First-principles data

At the MS1 level, rhombohedral TlTaF6 [R-3m] shows a hole mass (harmonic mean over directions) of 1.390 m_e.
According to HSE06 hybrid DFT, LiCdInTeSe2 [P1] has an energy of formation of -0.85 eV per atom.
At the DFT (PBEsol) level, vanadium incorporated on the silicon sublattice in sillimanite (Al2SiO5) (substituted fraction x = 1/4) shows a net spin moment of the cell of 1 μB and a largest spin moment on one atom of 0.720 μB.
At the r2SCAN meta-GGA level, platinum incorporated on the silver sublattice in tetragonal PdAu4Ag4 [I4/mmm] (substituted fraction x = 1/12) shows a substitution energy of 0.22 eV.